With r²SCAN, we obtain for Pt on Ga's site in wurtzite GaN in P63mc (neutral, 3 unpaired electrons) a Pt–N distance to the 4 nearest N neighbors of 2.11 Å and a Pt–N bond-stretching stiffness for each of the 4 N atoms closest to Pt of 6.3 eV/Å².